According to r²SCAN with the coupling to phonons, NiHg (space group Pm-3m) has a Sommerfeld coefficient γ in r2SCAN of 3.35 mJ/(mol K²).
Experiment gives TiAl (γ, P4/mmm) a linear thermal expansion coefficient of 11 10⁻⁶/K (polycrystal, 300 K). According to PBEsol, quasi-harmonic to first order, γ-titanium aluminide has a mean linear thermal expansion at 300 K by PBEsol of 9.5 10⁻⁶/K, a mean linear thermal expansion from 300 to 1000 K by PBEsol of 10.5 10⁻⁶/K and a mean Grüneisen parameter at 300 K by PBEsol of 1.41.